DFT results

Within LAK on r2SCAN geometries, an In atom (bonded to 5 O and 1 H; to 6 O without the defect; 1.92 Å from the defect) at an O vacancy holding one H (charge +1; as H on metal; the missing O was bonded to 3 In and 1 Zn; nearest metals Zn at 2.0 Å, In at 2.0 Å, In at 2.7 Å, In at 3.1 Å and Ga at 3.3 Å) in amorphous InGaZnO4 quenched at 3 K/ps (remark: such values missed their lab check, which had only other elements; a learned potential made the glass) is found to have a ¹¹⁵In C_Q of -188 MHz.